r²SCAN on HSE06 geometries run on monoclinic ZrO2 (space group P21/c), Pd on Zr's site, charge +1, spin 1/2, about C1 symmetry, nucleus: Zr with 7 O at 2.03 to 2.39 Å, 2.39 Å from the atom with the most spin (remark: hardly checked against measurements for such a metal; a lower, rearranged state exists; the isotropic part is numerically unsure by about 3 MHz; the isotropic part lacks core polarization; in a test radical the isotropic part was over 25% off the all-electron value) finished: isotropic ⁹¹Zr hyperfine coupling a = 6.85 MHz